1. SiO<sub>2</sub>-on-silicon system with (111) substrate orientation, Si atom (bonded to 1 H at 1.47 Å and 3 O at 1.63 to 1.65 Å; 1.6 Å from the defect's centre; 2.6 Å into the amorphous SiO2 from the interface) at an O dangling bond (backed by one Si) (charge 0; spin moment 1 μB; 4.2 Å into the amorphous SiO2 from the interface) in a stack: PBEsol ΔSCF on HSE06 geometries (remark: atoms' shifts narrowly missed their lab check; one small model of the interface; the mean of any spin-split line; atoms move off their sites; the defect has rebonded away from its first site; the frozen core made Si's shifts 12% too large in test molecules; includes this model's interface dipole) Si 2p CLS vs. the average BE inside defect-free Si 3.18 eV
2. SiO2 on 4H-SiC(11-20), Si atom (bonded to 3 O at 1.61 to 1.72 Å and 1 C at 1.79 Å; 2.9 Å from the defect's centre; 0.5 Å into the amorphous SiO2 from the interface) at Si on C's site (charge +4; 2.4 Å into the 4H-SiC from the interface) in a stack: HSE06 ΔSCF (remark: atoms' shifts narrowly missed their lab check; one small model of the interface; includes a wider rearrangement of the stack; atoms move off their sites; the frozen core made Si's shifts 12% too large in test molecules; includes this model's interface dipole) Si 2p core-level shift relative to the mean binding energy inside defect-free 4H-SiC 4.16 eV
3. HfO2/SiO2 on Si0.75Ge0.25(001) strained to Si, Si atom (bonded to 1 F at 1.60 Å, 1 O at 1.65 Å, 1 Si at 2.31 Å and 1 Ge at 2.33 Å; bonded to the added F; 0.7 Å into the Si0.75Ge0.25 from the Si0.75Ge0.25/SiO2 interface at the channel's upper face) at a Si dangling bond (backed by one Ge, one O and one Si) with added F (charge 0; 0.2 Å into the Si0.75Ge0.25 from the Si0.75Ge0.25/SiO2 interface at the channel's upper face) in a stack: HSE06 ΔSCF (remark: atoms' shifts narrowly missed their lab check; one small model of the interface; the alloy is an ordered stand-in; the frozen core made Si's shifts 12% too large in test molecules) Si 2p XPS peak shift towards higher binding energy from the mean peak position inside defect-free Si<sub>0.75</sub>Ge<sub>0.25</sub> 1.88 eV